Calculated properties

compound  system  functional  remark  result
gaseous (1,3-cyclohexadiene)(methylcyclopentadienyl)iridium (Ir(MeCp)(chd))  C atom (bonded to 2 H and 2 C; one of 2 alike), isolated molecule  HSE06 ΔSCF on r2SCAN+rVV10 geometries  its lab check passed, but lacked some of these elements  C 1s binding energy (referenced to the vacuum level, calibrated to one measured line) 289.86 eV; C 1s XPS peak shift in binding energy, referenced to C with 4 bonded H neighbours in CH$_4$ vapour -0.98 eV
gas-phase dissociative electron attachment e⁻ + Zn(OEt) → Zn + OEt⁻  -  ωB97M-V//ωB97X-D3(BJ)  not checked against measurements  thermochemical threshold E$_{th}$(0 K) -0.48 eV